Simulation summary

1. Si impurity in a Σ13 [-111](431) symmetric tilt boundary of BCC Mo, GB solute coverage = 0.99 atoms nm⁻²: DFT-PBEsol (remark: the same calculation in r2SCAN missed its lab check) solute segregation energy from its most stable site in bulk Mo to the most favourable segregation site (negative for exothermic segregation) -0.70 eV